Simulation summary

Cr3W(PO4)6 (P1) / r²SCAN+U and HSE06 / maximum thickness-shear electromechanical coupling coefficient k²: 4.1 % / maximum effective transverse piezoelectric coefficient e_31,f: 0.85 C/m²
monoclinic Sn2TeSe6 (C2/m) / r²SCAN and r²SCAN+rVV10 / electronic dielectric constant: 12.3 / ionic dielectric constant: 24.0 / RI: 3.50 / linear birefringence: 0.961 / below-bandgap Fresnel reflectance: 0.309 / electronic dipole polarizability: 45.8 Å³ per formula unit